Calculated properties

Formula & Theory & Result \\
\hline
a Σ11(332) grain boundary in Cu & r2SCAN (on a learned potential's structure, mesh ang: 23.5) & GB energy 0.823 J/m2 \\
coincidence site lattice boundary in molybdenum (Σ27, (552) boundary plane) & PET-MAD (a learned potential) & GB energy 1.975 J/m2; excess free volume 0.240 Å \\